1. Hf(N(CH<sub>3</sub>)<sub>2</sub>)(NH<sub>2</sub>) fragment on the hafnium/N-terminated HfN(100) surface: rev-vdW-DF2 (remark: the program warned about an electronic state) d<sub>min</sub>(Hf–N), adsorbate Hf to surface N 2.06 Å, shortest adsorbate-surface Hf-Hf bond length 3.07 Å, d<sub>min</sub>(N–Hf), adsorbate N to surface Hf 2.34 Å, d<sub>max</sub>(Hf-N) within the adsorbate 2.22 Å, C-N bond length of the adsorbed species 1.47 Å